Computed values

## fourth transition state in the aqueous cleavage of the Si-Si bond of SiF3-SiH2SiH3 (a cluster model of silicon) by F⁻, 3 further explicit waters, etchant at 1 mol/L, associative path; at this point: 2 H transfers
B3LYP-D4/C-PCM results
interatomic distance r(Si-Si) for the bond to the departing group: 5.427 angstrom
magnitude of the unstable-mode frequency: 399 cm-1

## first TS in NH2O⁻-mediated Si-Si bond cleavage of the silicon cluster Si(SiH3)3-SiH3 in water, 3 further explicit waters, etchant at 1 mol/L, associative path; at this point: Si-O forms
B3LYP-D4/C-PCM results
interatomic distance r(Si-Si) for the bond to the departing group: 2.338 angstrom
magnitude of the unstable-mode frequency: 86 cm-1
Si-O distance (forming bond): 2.322 angstrom
∠(incoming group···central atom–leaving group): 88 degrees

## second intermediate in the aqueous cleavage of the Si-Si bond of SiH-Si at a corner of a ten-atom cage cut from silicon and capped with H, as on a (111) face (a cluster model of silicon) by water (helped by H3PO4), 3 further explicit waters, etchant at 1 mol/L, associative path; at this point: with the bond broken and a new group on the center
B3LYP-D4/C-PCM results
interatomic distance r(Si-Si) for the bond to the departing group: 4.158 angstrom
length of the new Si-O bond: 1.679 angstrom
angle θ between the newly formed bond and the bond to the leaving group (LG): 43 degrees

## first transition state in the aqueous cleavage of the Si-Si bond of SiH3-SiH3 (a cluster model of silicon) by HF2⁻, 1 further explicit water, etchant at 1 mol/L, associative path; at this point: Si-F forms
B3LYP-D4/C-PCM results
remark: the vibrations don't confirm a saddle
interatomic distance r(Si-Si) for the bond to the departing group: 2.345 angstrom
Si-F distance (forming bond): 2.034 angstrom
∠(incoming group···central atom–leaving group): 88 degrees

## second transition state in the aqueous cleavage of the Si-Si bond of SiH2(NH2)-SiH3 (a cluster model of silicon-rich nitride) by F⁻, 3 further explicit waters, etchant at 1 mol/L, associative path; at this point: H transfer
B3LYP-D4/C-PCM results
interatomic distance r(Si-Si) for the bond to the departing group: 2.358 angstrom
magnitude of the unstable-mode frequency: 1058 cm-1

## the second intermediate in the aqueous cleavage of the Si-Si bond of Si(OH)2-Si on an edge of a ten-atom cage cut from silicon and capped with H, as on a (100) face (a cluster model of silicon) by water (helped by NH3), 3 further explicit waters, etchant at 1 mol/L, associative path; at this point: with the bond broken and a new group on the center
B3LYP-D4/C-PCM results
interatomic distance r(Si-Si) for the bond to the departing group: 4.153 angstrom

## first intermediate in the aqueous oxidation of the Si-Si bond of SiH2(SiH3)-SiH3 (a cluster model of silicon) by HO2⁻, no further explicit waters, etchant at 1 mol/L, multistep oxidation; at this point: with the bond whole
B3LYP-D4/C-PCM results
interatomic distance r(Si-Si) for the bond to the departing group: 2.375 angstrom

## gas-phase oxidative addition MoHCp(CO)2 + Si2H6 → MoH(SiH3)2Cp(CO)2
ωB97X-D3(BJ) results
Si–Si distance of the broken bond in the product: 2.95 angstrom
residual Mayer bond order of the cleaved Si-Si bond in the product: 0.14
d(Mo–Si) of the new bond in the product: 2.52 angstrom
net atomic charge of Mo in the product from Hirshfeld population analysis: 0.25 e

## the second intermediate in the aqueous cleavage of the Si-Si bond of Si(SiH3)2(OH)-SiH3 (a cluster model of silicon) by OH⁻, 4 further explicit waters, etchant at 1 mol/L, associative path; at this point: with the bond broken and a new group on the center
B3LYP-D4/C-PCM results
interatomic distance r(Si-Si) for the bond to the departing group: 4.164 angstrom

## second intermediate in the aqueous cleavage of the Si-Si bond of SiH(SiH3)(OH)-SiH3 (a cluster model of silicon) by HF with H3O⁺, 3 further explicit waters, etchant at 1 mol/L, its parts already together, associative path; at this point: adduct
B3LYP-D4/C-PCM results
interatomic distance r(Si-Si) for the bond to the departing group: 2.351 angstrom
length of the new Si-F bond: 1.717 angstrom
angle θ between the newly formed bond and the bond to the leaving group (LG): 101 degrees

## transition state in the aqueous oxidation of the Si-Si bond of Si(SiH3)(OH)2-SiH3 (a cluster model of silicon) by ClO⁻, 3 further explicit waters, etchant at 1 mol/L, one-step oxidation; at this point: 2 Si-O bonds form, Si-Si breaks and O-Cl breaks
B3LYP-D4/C-PCM results
interatomic distance r(Si-Si) for the bond to the departing group: 2.350 angstrom
magnitude of the unstable-mode frequency: 87 cm-1
Si-O distance (forming bond): 2.413 angstrom
∠(incoming group···central atom–leaving group): 73 degrees

## first TS in OH⁻-mediated Si-Si bond cleavage of the silicon cluster Si(SiH3)2(OH)-SiH3 in water, 2 further explicit waters, etchant at 1 mol/L, associative path; at this point: Si-O forms and H transfer
B3LYP-D4/C-PCM results
interatomic distance r(Si-Si) for the bond to the departing group: 2.344 angstrom
magnitude of the unstable-mode frequency: 76 cm-1
Si-O distance (forming bond): 2.510 angstrom
∠(incoming group···central atom–leaving group): 78 degrees

## the intermediate in the aqueous oxidation of the Si-Si bond of SiH(SiH3)2-SiH3 (a cluster model of silicon) by H2O2, 2 further explicit waters, etchant at 1 mol/L, multistep oxidation; at this point: with the bond whole
B3LYP-D4/C-PCM results
interatomic distance r(Si-Si) for the bond to the departing group: 2.385 angstrom

## first intermediate in the aqueous cleavage of the Si-Si bond of SiH(OH)-Si on an edge of a ten-atom cage cut from silicon and capped with H, as on a (100) face (a cluster model of silicon) by NH2O⁻, 3 further explicit waters, etchant at 1 mol/L, associative path; at this point: adduct
B3LYP-D4/C-PCM results
interatomic distance r(Si-Si) for the bond to the departing group: 2.369 angstrom

## second transition state in the aqueous cleavage of the Si-Si bond of SiF2-Si on an edge of a ten-atom cage cut from silicon and capped with H, as on a (100) face (a cluster model of silicon) by NH2O⁻, 3 further explicit waters, etchant at 1 mol/L, associative path; at this point: Si-O forms
B3LYP-D4/C-PCM results
interatomic distance r(Si-Si) for the bond to the departing group: 2.418 angstrom
magnitude of the unstable-mode frequency: 107 cm-1
Si-O distance (forming bond): 2.399 angstrom
∠(incoming group···central atom–leaving group): 84 degrees

## first intermediate in the aqueous cleavage of the Si-Si bond of SiF3-Si(SiH3)2GeH3 (a cluster model of SiGe) by OH⁻, 3 further explicit waters, etchant at 1 mol/L, associative path; at this point: adduct
B3LYP-D4/C-PCM results
interatomic distance r(Si-Si) for the bond to the departing group: 2.354 angstrom
length of the new Si-O bond: 1.672 angstrom
angle θ between the newly formed bond and the bond to the leaving group (LG): 122 degrees